chlorine-terminated silicon (100) in the 2×1 reconstruction (one Cl at each end of every dimer), one impact of a neutral 75 eV Ar atom, incident along the normal, aimed at a point 0.1 Å from the highest Si atom, on a line that passes 0.75 Å from Cl 1.9 Å above the top and 0.10 Å from Si at the top, slab at 0 K by r2SCAN molecular dynamics (remark: not checked against measurements; not converged with the k-mesh; a longer run might end differently; one trajectory, not a mean) -> number of bonds of the slab remaining broken among retained atoms, after relaxation 10, number of new bonds in the slab between the atoms that remain, after relaxing 10